Simulation summary

monoclinic (P21/c) ZrO2 with Y on 12.5% of the cation sites and compensating vacancies on 3.12% of the O sites, clamped to the polar phase's (001) plane at +2% biaxial strain, in its own lowest orientation, one quasi-random Zr28Y4O62 cell | LDA (remark: not checked against measurements; a more distorted form of the stress-free polar phase is lower) | energy above the polar Pca2_1 film: -62.1 meV per formula unit
adsorbed SiH₃SiH₂ on Si-terminated TaSi₂(101̄2) carrying 9.2 pre-adsorbed Cl per nm², 1.53 nm² cell | optB88-vdW//rev-vdW-DF2 (remark: the same calculation in rev-vdW-DF2 missed its lab check on clean surfaces; the surface itself rearranges; the layer rearranges into a higher form than its reference, and a lower one may exist; the layer has a lower arrangement that the search missed; may include a further rebuilding of the surface; the layer is metastable; the clean surface was searched harder than the layer) | change in adsorption energy relative to the clean surface (positive = weaker binding): 1.59 eV
single Mg adatom on bare rutile TiO2(110), unreacted with the surface | r2SCAN+rVV10 (remark: this method missed its lab check; depends on the slab's thickness) | adatom adsorption energy vs. free atom, sign chosen so that positive means bound: 2.47 eV
amorphous In-Ga-Zn oxide (In:Ga:Zn = 1:3:6), O atom (bonded to 2 Ga and 1 Zn; 2.80 Å from the defect) at an O vacancy holding one H (charge -1; as H on metal; the missing O was bonded to 1 Ga and 3 Zn; nearest metals Zn at 1.7 Å, Ga at 1.8 Å, Zn at 2.1 Å, Zn at 2.1 Å and Ga at 3.4 Å) | r²SCAN (remark: not checked against measurements; a learned potential made the glass; it may ionize in a larger cell; metals trap two of the electrons, and in HSE06 such forms are almost never as stable as charge +1; without the cell's charged background, about 0.2 eV higher per unit of positive charge; with the core hole its sign may differ) | O 1s binding energy shift in the initial-state approximation, relative to the O mean in the pristine film: 0.30 eV | defect-induced initial-state shift in the O 1s binding energy of the same atom: 0.06 eV
inward diffusion of O at the Si-terminated hexagonal MoSi₂(101̄1) surface, the most weakly bound atom of an adsorbed layer of 5.6 O atoms/nm² (4 per cell), with the others left on the surface, from its most stable site on the surface to that up to 2.15 Å deep | rev-vdW-DF2 + harmonic transition-state theory (remark: not checked against measurements; rough, as the saddle is mainly a motion of other atoms; the saddle leads to a state with a displaced host atom) | lg(k/s⁻¹) at 200 °C: -8.3 | lg(k/s⁻¹) at 300 °C: -4.5 | lg(k/s⁻¹) at 400 °C: -1.9
zinc-blende GeSi, vanadium interstitial defect, an ordered alloy, charge +2, spin 3/2, about Td symmetry, nucleus: Si with 4 Ge at 2.39 to 2.47 Å and 1 V at 2.51 Å, 2.51 Å from the atom with the most spin, mean of 4 alike | HSE (remark: the isotropic part lacks core polarization) | ²⁹Si a_iso: 16.4 MHz | ²⁹Si anisotropic HFCC A_aniso (A∥ = A_iso + 2A_aniso): 0.11 MHz
amorphous HfO₂ with a surface fluorine density of 6.7 nm⁻², Hf atom (bonded to 4 N, and to F of the surface) of intact adsorbed Hf(NMe2)4, coverage 0.84 per nm² | HSE06 ΔSCF on r2SCAN+rVV10 geometries (remark: its lab check passed, but had no case like this; one small patch, and a learned potential made the glass; the surface is metastable, as it has a lower form; less sure for a transition metal in a compound) | Hf 4f7/2 binding energy shift relative to the substrate peak: -0.19 eV
InAlP2 (P-4m2) with Ge on 12.5% of the In sites (1.4×10²¹ cm⁻³), ordered alloy, periodic array of neutral dopants, at the undoped r2SCAN lattice, no spin-orbit coupling | LAK on r2SCAN geometries (remark: not checked against measurements) | calculated Ge s in-gap level position (majority spin, mean) relative to the valence band maximum: 1.87 eV | calculated E_min − E_VBM of the majority-spin Ge s in-gap band: 1.61 eV | calculated maximum energy of the majority-spin Ge s-derived gap states above the VBM: 2.02 eV | electron filling of the spin-majority Ge s-derived gap level: 97 % | percentage of the majority-spin Ge s in-gap level residing on the Ge atom: 28 %
a-In–Ga–Zn–O with cation ratio In:Ga:Zn = 4:1:1, O atom (neighbours Zn at 1.90 Å (which has 4 O), Zn at 1.94 Å (4 O), In at 2.07 Å (5 O)), defect-free, quenched sample 6, 1 eV broadening, energy scale calibrated to ZnO's measured peak | r2SCAN with half a core hole (remark: not checked against measurements; a learned potential made the glass) | O K-edge σ_abs at peak 1 of 3: 0.90 Mb | oxygen K-edge photoabsorption cross section at peak 2 of 3: 1.07 Mb | peak absorption cross section σ_peak at the oxygen K edge (3rd peak out of 3): 0.52 Mb
cleavage of the Si–N bond by aqueous HF₂⁻ in the SiF₃-NHCH₃ cluster model of SiCN, 3 further explicit waters, etchant at 1 mol/L, associative path | ωB97M-V/SMD//B3LYP-D4 (remark: this method missed its lab check) | relative electronic energy of the pre-reactive complex (separated reactants set to zero): -27.7 kJ mol⁻¹ | ΔE_elec of the first intermediate (adduct) vs. separated reactants: -87.5 kJ mol⁻¹ | second-step (2 H transfers) transition-state electronic energy relative to the reactants at infinite separation: -69.4 kJ mol⁻¹ | Eel(INT2, adduct) − Eel(separated reactants): -122.7 kJ mol⁻¹ | electronic energy at the third saddle point (forming Si···F bond) with the separated reactants taken as zero: -107.2 kJ mol⁻¹ | Eel(INT3, adduct) − Eel(separated reactants): -200.1 kJ mol⁻¹
step Ni(CH₃)Cl* + H* → NiCl* + CH₄* on Ni₂Al₃(101̄1) with Al termination | r2SCAN+rVV10//rev-vdW-DF2 (remark: this method puts whole depositions too far uphill) | ΔE_rxn (species adsorbed separately): 0.25 eV
θ-Al₂O₃, Hf_Al–Hᵢ center, charge +1, spin 1/2, on the Al site with 6 O at a mean 1.93 Å, about Cs symmetry, nucleus: O with 1 H at 1.09 Å and 3 Al at 1.83 to 2.01 Å, 1.09 Å from the atom with the most spin | r2SCAN on HSE06 geometries (remark: this charge is never the stable one) | electric quadrupole interaction constant eQV_zz/h of O-17: -3.77 MHz | atomic spin population (Voronoi partitioning): 0.127 electrons
wurtzite OZn (P6₃mc, No. 186), Cu_Zn–Na_Zn center, charge -1, spin 1/2, about Cs symmetry, nucleus: O with 3 Zn at 1.96 to 1.98 Å and 1 Cu at 1.99 Å, 1.99 Å from the atom with the most spin | r2SCAN on HSE06 geometries (remark: in a test radical the isotropic part was over 25% off the all-electron value) | isotropic part of the ¹⁷O hyperfine tensor: -7.54 MHz | electron–nuclear dipolar coupling constant T for ¹⁷O (A∥ = A_iso + 2T): -6.62 MHz
alpha-AlF₃ (011̄2), 6-fold coordinated site, ligand transfer F* + Ga(CH3)3 → CH3* + GaF(CH3)2, which hands CH3 to a top Al atom (originally bonded to 6 F), 1.92 nm² cell | r2SCAN+rVV10 (remark: this method missed its lab check on barriers; a higher saddle may lie on the way; the barrier may be largely the molecule's release from another site; the saddle may be that of another motion) | forward activation barrier starting from the adsorbed reactant: 1.38 eV | energy of the TS referenced to the separated reactants: -0.11 eV | reverse barrier from the adsorbed products: 1.49 eV
attack of aqueous F⁻ that breaks the Si–Si bond of the SiGe cluster model Si(OH)₃-Si(GeH₃)₃, 3 further explicit waters, etchant at 1 mol/L, associative path | ωB97M-V/C-PCM//B3LYP-D4 (remark: this method missed its lab check) | ΔG(separated reactants → product complex) at 25 °C: -67.9 kJ mol⁻¹
β-Si₃N₄(0001) (NH₂: 6.0/nm², NH: 6.0/nm²), reaction N-H* + N-Mg(C5H5)* → (N)2Mg* + CpH (later ligand exchange; following N-H* + MgCp2 → N-Mg(C5H5)* + CpH; the grafted Mg is bonded to one N and two NH2 of the surface), 1.50 nm² cell | HSE06-D3(BJ)//r2SCAN+rVV10 with a ωB97M-V cluster correction (remark: r2SCAN+rVV10 missed its lab check on barriers) | barrier height ΔE‡: 1.67 eV | reverse barrier from the adsorbed products: 0.44 eV | overall activation energy (maximum energy increase from any state to any later state, including desorption): 1.85 eV